DFT results

Formula; Method; Remark; Result
Y on W's site beside a vacancy of S in free-standing monolayer 2H-WS2; dielectric-dependent range-separated hybrid r2SCAN; a further charge may be stable; "charge state with the lowest formation energy at midgap EF -1 e; highest stable charge state 1 e; q_min (stable charge states) -2 e"
Al atom at an interstitial site inside a suspended 2H-WSe2 monolayer; HSE06; -; "charge state with the lowest formation energy at midgap EF 0.00 e; highest stable charge state 1 e; q_min (stable charge states) -1 e"
H_S in free-standing monolayer GaS; r2SCAN+rVV10; -; charge state with the lowest formation energy at midgap EF 0.00 e
In substituting for S in free-standing monolayer 2H-MoS2; dielectric-dependent range-separated hybrid r2SCAN; -; "charge state with the lowest formation energy at midgap EF 0.00 e; highest stable charge state 1 e; q_min (stable charge states) -1 e"
Pd adatom on free-standing monolayer 2H-MoTe2; HSE06; -; "charge state with the lowest formation energy at midgap EF 0.00 e; single stable charge state 0.00 e"
Ge substituting for S in free-standing monolayer 1T-HfS2; r2SCAN+rVV10; a further charge may be stable; charge state with the lowest formation energy at midgap EF 2 e
In adatom on free-standing monolayer h-BN; rev-vdW-DF2; a further charge may be stable; charge state with the lowest formation energy at midgap EF 0.00 e
Sn substituting for Se in free-standing monolayer 2H-MoSe2; r2SCAN+rVV10; -; charge state with the lowest formation energy at midgap EF 0.00 e
adsorbed Se atom on suspended single-layer penta-PdSe2; dielectric-dependent range-separated hybrid r2SCAN; a charge is only barely stable; "charge state with the lowest formation energy at midgap EF 0.00 e; highest stable charge state 1 e; q_min (stable charge states) -1 e"
Cu substituting for Pt in free-standing monolayer 1T-PtSe2; dielectric-dependent range-separated hybrid r2SCAN; -; "charge state with the lowest formation energy at midgap EF 0.00 e; highest stable charge state 1 e; q_min (stable charge states) -1 e"
Cl adatom on freestanding monolayer 1T-HfSe2; dielectric-dependent range-separated hybrid r2SCAN; -; "charge state with the lowest formation energy at midgap EF -1 e; highest stable charge state 1 e; q_min (stable charge states) -1 e"
V_In in free-standing monolayer InSe; HSE06; -; "charge state with the lowest formation energy at midgap EF -1 e; highest stable charge state 1 e; q_min (stable charge states) -1 e"